Simulation summary

* rhombohedral ordered InP0.6As0.4 in #160: DFT (PBE) unit-cell edge length a 4.275 Å, c-axis lattice parameter 52.38 Å, ρ 4.907 g cm⁻³, mean distance to the closest neighbouring atom 2.603 Å, minimum interatomic distance 2.580 Å